When gaseous Cu(dmae)2 (name: bis(2-dimethylaminoethoxo)copper) is calculated with ωB97M-V//ωB97X-D3(BJ) (remark: not checked against measurements; far from the other functionals), the vertical ionization potential is 7.26 eV.
When gaseous La(vinyl)3 (name: trivinyllanthanum) is calculated with r2SCAN-D4//ωB97X-D3(BJ) (remark: not checked against measurements), the vertical ionization potential is 7.72 eV, the adiabatic ionisation potential (AIP) for forming the rearranged cation is 4.38 eV, the VEA is 0.40 eV, the electron affinity (adiabatic) is 0.51 eV and the first VDE of the corresponding monoanion is 0.62 eV.
When gaseous TiCl3(OAc) (name: (acetato)trichlorotitanium) is calculated with CCSD(T)//ωB97X-D3(BJ) (remark: not checked against measurements), the vertical ionization potential is 11.18 eV and the adiabatic IE is 10.32 eV.
When gaseous Se(NEtMe)2 (name: bis(ethylmethylamido)selenium) is calculated with CCSD(T)//ωB97X-D3(BJ) (remark: not checked against measurements), the vertical ionization potential is 7.92 eV.
When gaseous Se(OiPr)2 (name: diisopropoxoselenium) is calculated with r2SCAN-D4//ωB97X-D3(BJ) (remark: not checked against measurements), the vertical ionization potential is 8.13 eV, the adiabatic IE is 7.59 eV, the electron affinity (adiabatic) is 1.05 eV and the first VDE of the corresponding monoanion is 2.52 eV.
We ran CCSD(T)//ωB97X-D3(BJ) on gaseous Ta(SH)5 (name: pentakis(sulfanyl)tantalum) (remark: not checked against measurements) and found that its vertical ionization potential is 9.36 eV, its adiabatic IE is 8.53 eV, its VEA is 2.13 eV, its electron affinity (adiabatic) is 2.59 eV and its first VDE of the corresponding monoanion is 2.86 eV.
We ran CCSD(T)//ωB97X-D3(BJ) on gaseous AlMe2(Me-amd) (name: (N,N'-dimethylacetamidinato)dimethylaluminium) (remark: not checked against measurements) and found that its vertical ionization potential is 8.11 eV and its adiabatic IE is 7.78 eV.
We ran PBE0-D3(BJ)//ωB97X-D3(BJ) on gaseous Fe(CO)4(NMe3) (name: tetracarbonyl(trimethylamine)iron) (remark: not checked against measurements; the double hybrid and the other functionals disagree) and found that its vertical ionization potential is 7.32 eV, its adiabatic IE is 6.56 eV and its AEA to a weakly bound anionic complex of fragments is 1.36 eV.
We ran PBE0-D3(BJ)//ωB97X-D3(BJ) on gaseous CoCp(NCMe) (name: (acetonitrile)(cyclopentadienyl)cobalt) (remark: not checked against measurements; a ground state's spin is unsure) and found that its vertical ionization potential is 6.89 eV, its adiabatic ionisation potential (AIP) for forming the rearranged cation is 5.77 eV and its VEA is 0.09 eV.
We ran CCSD(T)//ωB97X-D3(BJ) on gaseous InMe3(NCMe) (name: (acetonitrile)trimethylindium) (remark: not checked against measurements) and found that its vertical ionization potential is 8.27 eV, its adiabatic IE is 7.26 eV, its electron affinity (adiabatic) is 0.14 eV and its first VDE of the corresponding monoanion is 1.52 eV.